First-principles data

With binary-encounter-Bethe (BEB) theory on G0W0 levels//ωB97X-D3(BJ), we obtain for gaseous PH(iPr) (name: hydrido(isopropyl)phosphorus) (remark: not checked against measurements) a Maxwellian-averaged ionization rate coefficient at an electron temperature of 2 eV of 4.1e-16 m³/s, a Maxwellian-averaged ionization rate coefficient at an electron temperature of 3 eV of 3.1e-15 m³/s, a Maxwellian-averaged ionization rate coefficient at an electron temperature of 5 eV of 1.9e-14 m³/s and a Maxwellian-averaged ionization rate coefficient at an electron temperature of 10 eV of 9.7e-14 m³/s.
Calculations on interstitial B (B_i) diffusion in Si2 Zr1 [Cmcm] (B substitutional on a Si site by kick-out in the ground state, highest saddle of [001] migration, B coordinated by 2 Si, host Si atoms off their lattice sites) with r²SCAN yield a lower vibrational energy ħω of B perpendicular to the migration path (host atoms fixed) of 53 meV and an energy ħω of the higher of the two B modes transverse to the diffusion path (frozen lattice) of 102 meV.
With r2SCAN+rVV10, we obtain for the etch step (*NH)SiF3 + HCl(g) → *NH2 + SiClF3(g) (HCl breaking the last Si-N back bond) on α-cristobalite SiO2(101) surface with 4.9 single silanols/nm² (periodic slab with a lateral area of 1.63 nm²) (remark: not checked against measurements; the reference surface relaxed to a lower form) a ΔE_ads prior to reaction (< 0 when bound) of -0.44 eV, an overall reaction energy (isolated reactants to isolated products) of 0.01 eV, a ΔE (separated reactants → adsorbed products) of -0.29 eV and a desorption energy of the gas-phase product of 0.30 eV.
Calculations on the band of the bend of CH bonded to two C and Ru (the 5th highest in wavenumber of 7 such; one mode per cell) at the reacting site after the step C5H5* → C5H4* + H* (earlier: Cp is adsorbed alone) on pristine Ru(0001) (lateral cell size 1.0 nm²) with r2SCAN+rVV10 (remark: not checked against measurements; the product may have lower forms) yield a surface-normal component of the infrared intensity per cell of 0.0 km/mol.
Calculations on the bound O–vacancy pair, with the vacancy on the Mo site, in Mo1 Si2 [I4/mmm] with RPBE on rescaled r2SCAN geometries (remark: not checked against measurements) yield a log10 of the vacancy-to-host-atom ratio at which half of the oxygen is trapped at 100 °C of -42.9, a log10 of the vacancy-to-host-atom ratio at which half of the oxygen is trapped at 400 °C of -24.2 and a log10 of the vacancy-to-host-atom ratio at which half of the oxygen is trapped at 800 °C of -15.6.
Calculations on perovskite SrZrO3 with 1 Mg and 2 Ta both substituting for Zr per 8 formula units (minimum-energy configuration among those sampled, fully optimized, P-1 symmetry, a ≤ b ≤ c in pseudocubic notation) with PBEsol on r2SCAN+rVV10 geometries (remark: not checked against measurements) yield a mean O Born charge Z* parallel to a of -2.75 e, an avg. O Born effective charge (BEC, bb component) of -2.73 e and a mean Born effective charge Z*cc of O of -2.75 e.
Calculations on a Ca-for-vanadium substitution (Ca_V) in N1 V1 [P-6m2] (rich limits from the elemental reference phases or the onset of spontaneous vacancy formation, neglecting secondary compound phases) with optB86b-vdW on r2SCAN geometries (remark: not checked against measurements; a structure wasn't relaxed in its final electronic state) yield a Ca impurity formation energy in the V-rich limit, referenced to bulk Ca of 4.68 eV and a Ca impurity formation energy in the N-rich limit, referenced to bulk Ca of 1.95 eV.
Calculations on the etch step *GaCl2 + Cl2(g) → *GaCl2-Cl + Cl (on 1 As), where Cl is shared with Ga (Cl2 splitting its Cl-Cl bond; once the site has reacted with 2 Cl2) on pristine GaAs(110) (periodic slab with a lateral area of 1.35 nm²) with r2SCAN+rVV10 (remark: the molecule first splits at other atoms; the saddle covers only a later part of the step) yield a zero-point correction to the activation barrier (from the start of the path) of -0.01 eV and a ZPE correction to ETS (referenced to the separated reactants) of 0.01 eV.